| compound | symmetry | system | theory | remark | result |
|---|---|---|---|---|---|
| tetragonal Sr2CoAuN | P4/mmm, no. 123 | - | r2SCAN | - | calculated band-gap energy 0.00 eV |
| ScZrGe4 | F-43m | - | MACE-MPA-0 (machine-learned potential) | - | E_f -0.11 eV atom⁻¹ |
| tetragonal CaPtGaAl2 | I4mm, no. 107 | - | r2SCAN | - | E_f -0.82 eV atom⁻¹ |
| rhombohedral SnMoS4 | R3m, no. 160 | - | MACE-MPA-0 (machine-learned potential) | doubtful: it includes the strain energy of another functional's geometry | E_f -0.37 eV atom⁻¹ |
| trigonal MoVRuC | P-3m1, no. 164 | - | PBEsol | - | volume 11.9 Å³/atom |
| Cd2Sn2As2BiSb | C2 | at 1 GPa | r2SCAN | - | distance from Sn to its farthest first-shell neighbor 2.866 Å; ΔV/V -2.131 % |
| orthorhombic KAgO2 | Cmcm, no. 63 | - | DD-r²SCANH | - | calculated band-gap energy 3.65 eV |
| trigonal Ta3Ti3CN2 | P3m1, no. 156 | - | PET-OMAD-S (machine-learned potential) | - | second-order elastic constant C44 86.33 GPa; Poisson's ratio (Voigt–Reuss–Hill average) 0.290; longitudinal sound speed in the polycrystalline material 5.674 km s⁻¹; aggregate shear-wave velocity VS 3.088 km s⁻¹; θD^el 439.2 K |
| HfPdCu | P4/nmm | - | r2SCAN | - | cell length a 3.389 Å; c-axis lattice parameter 8.347 Å; volumetric mass density 12.07 g cm⁻³; nearest-neighbor distance averaged over all atoms 2.694 Å |
| hexagonal Ti2RuPtGa2 | P-6m2, no. 187 | - | OFR2 | - | electronic density of states near the Fermi level (within about 0.2 eV) 0.571 states/eV per atom |
| IrPt5Ni3 | P31m | - | PBEsol | - | lowest zone-centre optic mode frequency (negative when imaginary) 68.70 1/cm |
| CoAl5 | P4/mmm | - | PBEsol | - | lowest zone-centre optic mode frequency (negative when imaginary) 75.31 1/cm; basal-plane resistivity due to electron-phonon scattering at 300 K 6.836 uOhm cm; phonon contribution to the c-axis resistivity at 300 K 11.97 uOhm cm; EPC constant λ 0.319; conduction-electron mean free path at 300 K 13.32 nm |
| orthorhombic ScRhPtAu | Pmmm, no. 47 | - | HISS | - | B0 191 GPa |
| tetragonal W5Cu | P4/mmm, no. 123 | keeping the Nb5Cu lattice | r2SCAN | - | basal-plane resistivity due to electron-phonon scattering at 300 K 45.87 uOhm cm; phonon contribution to the c-axis resistivity at 300 K 38.72 uOhm cm; EPC constant λ 0.536; conduction-electron mean free path at 300 K 4.762 nm |
| triclinic Cu2Al2S2TeSe | P1, no. 1 | - | PBEsol | - | CBM effective mass 0.18 m_0 |
| rhombohedral InGaPSb | R3m, no. 160 | [0001] axis strained by +3.6%, remaining dimensions unchanged | WC | - | electronic density of states near the Fermi level (within about 0.2 eV) 0.102 states/eV per atom; energy difference ΔE with respect to the unstrained lattice 11.62 meV per atom; uniaxial stress σ (positive in tension) 3.584 GPa |